DFT results

Q: What does PBEsol give for Ni2CuAl (Pmmm, #47)?
A: The near-Fermi-level density of states (DOS, window half-width ≈ 0.2 eV) is 0.351 states/eV per atom, the average Fermi velocity is 5.713 10⁵ m/s, the GH is 73.57 GPa, the VRH Young's modulus is 194.8 GPa, the Poisson's ratio (Voigt–Reuss–Hill average) is 0.324 and the longitudinal wave velocity of the polycrystalline aggregate is 6.061 km/s.

Q: What does r2SCAN give for V9Cu (Cmmm, #65)?
A: The near-Fermi-level density of states (DOS, window half-width ≈ 0.2 eV) is 1.313 states/eV per atom.

Task: estimate the PBEsol result for the BaIr2GaSn (100) surface (P4/nmm, #129) (thickness t = 8.9 Å).
Answer: near-Fermi-level density of states (DOS, window half-width ≈ 0.2 eV) 0.532 states/eV per atom

Q: What does r2SCAN give for the RhAl8 (100) surface (I4/mmm, #139) (thickness t = 4.2 Å) (remark: doubtful)?
A: The near-Fermi-level density of states (DOS, window half-width ≈ 0.2 eV) is 0.495 states/eV per atom.

Task: estimate the HSE06 result for the BaPd2P4 (100) surface (I4/mmm, #139) (thickness t = 3.4 Å) (remark: doubtful).
Answer: near-Fermi-level density of states (DOS, window half-width ≈ 0.2 eV) 0.260 states/eV per atom

Task: estimate the PBEsol result for the Y5Ru4Ni (110) surface (P4/mmm, #123) (thickness t = 7.1 Å).
Answer: near-Fermi-level density of states (DOS, window half-width ≈ 0.2 eV) 1.168 states/eV per atom

Task: estimate the PBEsol result for the Mo2CrRuN4 (10-10) surface (P-3m1, #164) (thickness t = 7.3 Å) (remark: doubtful).
Answer: near-Fermi-level density of states (DOS, window half-width ≈ 0.2 eV) 0.723 states/eV per atom, degree of spin polarisation around EF 5.80 % and largest single-site spin moment (m_max) 1.432 μ_B

Q: What does HSE06 give for the Nb2B3 (001) surface (Cmcm, #63) (thickness t = 4.7 Å) (remark: doubtful)?
A: The near-Fermi-level density of states (DOS, window half-width ≈ 0.2 eV) is 0.315 states/eV per atom.

Task: estimate the PBEsol result for the (110) surface of MoRh2Al (P4/mmm) (9.9 Å film).
Answer: near-Fermi-level density of states (DOS, window half-width ≈ 0.2 eV) 0.774 states/eV per atom

Task: estimate the LDA result for Au6GeBi2 (P-3m1, #164).
Answer: near-Fermi-level density of states (DOS, window half-width ≈ 0.2 eV) 0.332 states/eV per atom

Q: What does rVV10 give for alpha-ruthenium(III) iodide (R-3, #148)?
A: The near-Fermi-level density of states (DOS, window half-width ≈ 0.2 eV) is 1.275 states/eV per atom.

Task: estimate the WC result for Nb4N5 (I4/m, #87).
Answer: near-Fermi-level density of states (DOS, window half-width ≈ 0.2 eV) 0.217 states/eV per atom

Task: estimate the PBEsol result for Ba5Sr4 (I4/mmm, #139).
Answer: near-Fermi-level density of states (DOS, window half-width ≈ 0.2 eV) 1.177 states/eV per atom, GH 6.08 GPa, VRH Young's modulus 15.32 GPa, c11 13.28 GPa, c12 9.56 GPa and c13 9.24 GPa

Task: estimate the PBEsol result for the RuRhAl2 (110) surface (Fm-3m, #225) (thickness t = 6.3 Å) (remark: doubtful).
Answer: near-Fermi-level density of states (DOS, window half-width ≈ 0.2 eV) 0.700 states/eV per atom

Q: What does vdW-DF-C09 give for the Sn5BiSe6 (010) surface (C2/m, #12) (thickness t = 18.6 Å)?
A: The near-Fermi-level density of states (DOS, window half-width ≈ 0.2 eV) is 0.280 states/eV per atom.

Task: estimate the PBEsol result for the ThCr2Si2-type BaRh2As2 (101) surface (thickness t = 11.5 Å).
Answer: near-Fermi-level density of states (DOS, window half-width ≈ 0.2 eV) 0.518 states/eV per atom